DFT results

We ran r²SCAN+rVV10 on NiTa2S5 (Cmcm) and found that its states at the Fermi level per eV per atom of its element (Ni 3d) is 0.14, its states at the Fermi level per eV per atom of its element (Ta 5d) is 0.21 and its states at the Fermi level per eV per atom of its element (S 3p) is 0.042.
When low-temperature Ir2LaSi2 is calculated with DFT-r2SCAN, the states at the Fermi level per eV per atom of its element (La 5d) is 0.47, the states at the Fermi level per eV per atom of its element (La 4f) is 0.083, the states at the Fermi level per eV per atom of its element (Ir 5d) is 0.22 and the states at the Fermi level per eV per atom of its element (Si 3p) is 0.16.
When Au2Nb4Ta5 (P-1) is calculated with DFT-r2SCAN, the states at the Fermi level per eV per atom of its element (Ta 5d) is 0.86, the states at the Fermi level per eV per atom of its element (Nb 4d) is 0.91 and the states at the Fermi level per eV per atom of its element (Au 5d) is 0.20.
When Au9Ag2Mn (P4/mmm) is calculated with DFT-r2SCAN, the states at the Fermi level per eV per atom of its element (Mn 3d) is 0.27, the states at the Fermi level per eV per atom of its element (Ag 4d) is 0.031 and the states at the Fermi level per eV per atom of its element (Au 5d) is 0.096.
We ran DFT-r2SCAN on ZrMn (Fd-3m) and found that its states at the Fermi level per eV per atom of its element (Zr 4d) is 0.70 and its states at the Fermi level per eV per atom of its element (Mn 3d) is 0.39.
When LaMgIrO6 (P312) is calculated with DFT-r2SCAN, the states at the Fermi level per eV per atom of its element (La 5d) is 0.065, the states at the Fermi level per eV per atom of its element (La 4f) is 0.047, the states at the Fermi level per eV per atom of its element (Ir 5d) is 1.27 and the states at the Fermi level per eV per atom of its element (O 2p) is 0.39.
When MoW6V3 (P-1) is calculated with DFT-r2SCAN, the states at the Fermi level per eV per atom of its element (V 3d) is 0.59, the states at the Fermi level per eV per atom of its element (W 5d) is 0.25 and the states at the Fermi level per eV per atom of its element (Mo 4d) is 0.30.
We ran DFT-r2SCAN on Ga5Sc3 (Pnma) and found that its states at the Fermi level per eV per atom of its element (Sc 3d) is 0.70, its states at the Fermi level per eV per atom of its element (Ga 4s) is 0.030 and its states at the Fermi level per eV per atom of its element (Ga 4p) is 0.27.
When In2Cu5Ni (P4/mmm) is calculated with DFT-r2SCAN, the states at the Fermi level per eV per atom of its element (Ni 3d) is 0.68, the states at the Fermi level per eV per atom of its element (Cu 3d) is 0.088, the states at the Fermi level per eV per atom of its element (In 5s) is 0.097 and the states at the Fermi level per eV per atom of its element (In 5p) is 0.42.
We ran DFT-r2SCAN on Zn4PtRhSi2 (P-6m2) and found that its states at the Fermi level per eV per atom of its element (Rh 4d) is 0.20, its states at the Fermi level per eV per atom of its element (Pt 5d) is 0.11, its states at the Fermi level per eV per atom of its element (Zn 3d) is 0.005 and its states at the Fermi level per eV per atom of its element (Si 3p) is 0.24.
When ZrScGe2 (P2/c) is calculated with DFT-r2SCAN, the states at the Fermi level per eV per atom of its element (Sc 3d) is 0.49, the states at the Fermi level per eV per atom of its element (Zr 4d) is 0.43, the states at the Fermi level per eV per atom of its element (Ge 4s) is 0.010 and the states at the Fermi level per eV per atom of its element (Ge 4p) is 0.10.
We ran DFT-r2SCAN on ZnRhNi14 (Amm2) and found that its states at the Fermi level per eV per atom of its element (Ni 3d) is 1.13, its states at the Fermi level per eV per atom of its element (Rh 4d) is 0.81 and its states at the Fermi level per eV per atom of its element (Zn 3d) is 0.019.
When AlIrRhTi (F-43m) is calculated with DFT-r2SCAN, the states at the Fermi level per eV per atom of its element (Ti 3d) is 0.64, the states at the Fermi level per eV per atom of its element (Rh 4d) is 0.63, the states at the Fermi level per eV per atom of its element (Ir 5d) is 0.44 and the states at the Fermi level per eV per atom of its element (Al 3p) is 0.17.
When Ga4Ir2RhCa (R-3m) is calculated with DFT-r2SCAN, the states at the Fermi level per eV per atom of its element (Ca 3d) is 0.51, the states at the Fermi level per eV per atom of its element (Rh 4d) is 0.43, the states at the Fermi level per eV per atom of its element (Ir 5d) is 0.45, the states at the Fermi level per eV per atom of its element (Ga 4s) is 0.047 and the states at the Fermi level per eV per atom of its element (Ga 4p) is 0.20.
When Pt5PdTi2 (Pbam) is calculated with DFT-r2SCAN, the states at the Fermi level per eV per atom of its element (Ti 3d) is 0.49, the states at the Fermi level per eV per atom of its element (Pd 4d) is 0.066 and the states at the Fermi level per eV per atom of its element (Pt 5d) is 0.083.
When GaFe8Nb3 (R3m) is calculated with DFT-r2SCAN, the states at the Fermi level per eV per atom of its element (Nb 4d) is 1.29, the states at the Fermi level per eV per atom of its element (Fe 3d) is 0.57, the states at the Fermi level per eV per atom of its element (Ga 4s) is 0.018 and the states at the Fermi level per eV per atom of its element (Ga 4p) is 0.28.